DFT results

orthorhombic Mg-Hf-Ti-Ag compound Mg3HfTi2Ag6 in Cmmm, #65, uniaxial [100] strain of -1%
functional: HSE
theoretical energy band gap: 0.00 eV

cubic Cu3SrGe4O12 in Im-3, #204, biaxially strained by +2% in the (001) plane
functional: HSEsol
theoretical energy band gap: 3.15 eV

monoclinic TeSe3O8 in Pm, #6, uniaxial [010] strain of -1%
functional: r2SCAN+D3(BJ)
theoretical energy band gap: 3.90 eV

orthorhombic Mo-Pt compound MoPt in Pmma, #51, +3% biaxial strain parallel to (001), zero out-of-plane strain
functional: HSEsol
theoretical energy band gap: 0.00 eV